We ran r²SCAN ΔSCF on r²SCAN+rVV10 geometries on an Al atom (bonded to 3 Cl, and to 3 O of the surface) of intact adsorbed AlCl3 on AlN(0001) with 75% OH and 25% H2O on the top-layer Al sites (surface coverage 1.00 nm⁻²) (remark: its lab check passed, but had no case like this; the slab has an unscreened polarization field; the surface is metastable, as it has a lower form; a bond of the surface opens) and found that its final-state component of the Al 2p3/2 CLS (referenced to the substrate line) is 0.47 eV.